Calculated properties

Within HSE06 hybrid DFT, a P atom occupying a Se lattice site ($\mathrm{P_{Se}}$) (site 3 of 3) in trigonal Li$_2$Ta$_2$Se$_3$S (P3m1, #156) (1 in 12) (remark: doubtful: the cell isn't fully relaxed) is found to have a calculated largest E$_g$ near the Fermi energy of 0.845 eV and a calculated ε(lowest unoccupied) − ε(highest occupied) of 0.000 eV.